DFT results

PBEsol ΔSCF on r2SCAN geometries predicts that Cl_S–H_i in molybdenite (MoS2) (#194) (2H polytype, at the measured lattice, charge 0, atom: Mo with 1 H at 1.62 Å and 5 S at 2.38 to 2.39 Å, 1.6 Å from the defect) (remark: such values missed their lab check, which had only other elements) has a Mo 3d XPS chemical shift relative to the defect-free host of -0.63 eV.
PBEsol ΔSCF on r2SCAN geometries predicts that Mo_Al in sapphire (Al2O3) (charge +3, atom: Mo with 6 O at 1.83 to 1.99 Å, part of the defect) (remark: such values missed their lab check, which had only other elements; less sure, as charge may have moved towards the hole) has a Mo 3d core-level binding energy shift relative to interstitial Mo in charge state 0 of 9.12 eV.
PBEsol ΔSCF on r2SCAN geometries predicts that a Mo atom (bonded to 1 O at 2.21 Å, 8 Mo at 2.53 to 3.30 Å and 1 Al at 2.78 Å; 2.0 Å from the defect's centre; in the electrode's outer plane) at an O vacancy (1.2 Å outside the electrode's outer plane) in a stack of amorphous Al2O3 film with Mo(110) top and bottom electrodes and 6.2 × 10¹⁴ cm⁻² of extra oxygen (remark: atoms' shifts narrowly missed their lab check; one small model of the interface; the stack has a lower, rebuilt form) has a Mo 3d chemical shift relative to the same atom in the absence of the defect of -0.29 eV, an initial-state contribution to the Mo 3d core-level shift relative to the same atom without the defect of -0.33 eV and a final-state component of the Mo 3d CLS vs. the same atom in the defect-free cell of 0.04 eV.